Simulation summary

Calculations on SrAuSnF7 in Ima2 with r2SCAN+rVV10 yield a formation energy of -2.81 eV per atom.
With r2SCAN+rVV10, we obtain for Ni₄P₅ in C2/m (nonmagnetic calculation) a formation energy of -0.43 eV per atom.
With r2SCAN meta-GGA, we obtain for Zr₂NbGe₂ in P4/mbm a formation energy of -0.83 eV per atom.
With r2SCAN+rVV10, we obtain for InWO in P1̄ a formation energy of -1.00 eV per atom.